Calculated properties

At the PBEsol level, ordered KBr0.5I0.5 (P4/mmm) shows a theoretical direct band gap of 4.040 eV. At the r2SCAN level, ordered In0.8Ga0.2P (R-3m) shows an average volume per atom of 19.9 Å3/atom.